Simulation summary

When the reaction Ru(cyclo[CH2CHCHCHCHCH])* → Ru* + cyclo[CH2CHCHCHCHCH]* on Ru(0001) precovered with 3.9 CO per nm² (supercell area of 1.02 nm²) is calculated with r2SCAN+rVV10//rev-vdW-DF2 (remark: the same calculation in rev-vdW-DF2 missed its lab check on clean surfaces' barriers; the clean surface's value is doubtful; DFT didn't follow the whole path; it binds differently on the clean surface), the transition-state destabilization relative to the clean surface, both energies referenced to the gas (positive = less stable) is 0.17 eV.

When the elementary step AlH(CH3)2(ads) → Al(CH3)2(ads) + H(ads) on NiAl(110) terminated by both Al and Ni, at a 1-dimethylamino-2-propoxide precoverage of 2.4 nm⁻² (1.64 nm² cell, dmap: 1-dimethylamino-2-propoxide) is calculated with optB88-vdW//rev-vdW-DF2 (remark: the same calculation in rev-vdW-DF2 missed its lab check on clean surfaces' barriers; the layer has a lower arrangement that the search missed; only an estimate, as no saddle converged; it binds differently on the clean surface; the clean surface's cell may differ in width; the top lies below the separated reactants or products), the transition-state destabilization relative to the clean surface, both energies referenced to the gas (positive = less stable) is -0.18 eV.

We ran rev-vdW-DF2 on bond cleavage in CH3CH2I* to yield CH2CH2I* and H* on Rh(111) with an acetylacetonate adlayer of 1.9 ligands nm⁻² (1.57 nm² cell, acac: acetylacetonate) (remark: this method missed its lab check on clean surfaces' barriers; the clean surface's cell may differ in width) and found that its transition-state destabilization relative to the clean surface, both energies referenced to the gas (positive = less stable) is 0.91 eV.

When the loss of one Cl atom from adsorbed MoCl4 to the Mo(321) surface, leaving MoCl3* and Cl*, at a NH precoverage of 12.6 per nm² (supercell area of 1.11 nm²) is calculated with rev-vdW-DF2 (remark: this method missed its lab check on clean surfaces' barriers), the transition-state destabilization relative to the clean surface, both energies referenced to the gas (positive = less stable) is 2.14 eV.